Computed values

formula	symmetry	case	method	remark	bulk modulus [GPa]
Ag2MgSnSTe3	Cc	-	DFT (r2SCAN)	-	41
cubic NpN (neptunium mononitride)	#225	-	DFT (r2SCAN)	doubtful	177
C14H14N4Se4	P-1	-	rVV10	-	17
monoclinic ZrSnSe2Te2	#10	-	r2SCAN+D3(BJ)	-	27
monoclinic Ga5P2As2Sb	#5	-	GFN1-xTB (tight binding)	-	62
orthorhombic Sr2Sc2Se5	#46	-	PET-OMAD-S (machine-learned potential)	-	45
tetragonal Ru3Mo4	#139	-	DFT (r2SCAN)	doubtful: the cell is unstable against strain in DFT	263
BaSr3Au4Pb4	C2/m	-	SevenNet-l3i5 (machine-learned potential)	-	37
TaCo3	P63/mmc	-	EAM (force field)	-	230
rhombohedral Ta2W3Nb2	#166	-	hybrid DFT (HSE06)	-	246
monoclinic Cu3Co4Ag	#8	-	PET-OMat-S (machine-learned potential)	-	151
tetragonal TiW5Al2	#115	-	DFT (PBEsol)	-	241
tetragonal Ti2Fe2Rh2InAl	#115	-	DFT (r2SCAN)	-	202
hexagonal Zr2Te	#194	cell parameters taken from Ti2Te	PET-OMat-S (machine-learned potential)	-	192
tetragonal SrMoFeP2	#119	-	DFT (PBEsol)	-	88
orthorhombic Sn2PbCdSe4	#65	-	DFT (r2SCAN)	-	56
rhombohedral Hf2MnNi3	#166	-	PET-OMat-S (machine-learned potential)	-	145
orthorhombic CdMg4SeTe4	#44	-	DFT (PBEsol)	-	39
NOBr	Pnma	-	r2SCAN+D3(BJ)	-	12
trigonal TiSn2O6	#162	-	DFT (r2SCAN)	-	213
orthorhombic V4WCr3N4	#38	-	MACE-MPA-0 (machine-learned potential)	-	152
tetragonal MnNiGa2	#123	-	DFT (PBEsol)	-	164
orthorhombic PtHg4Cu3	#47	-	DFT (PBEsol)	-	132
orthorhombic LaCu2Si	#63	-	PET-OMAD-S (machine-learned potential)	-	88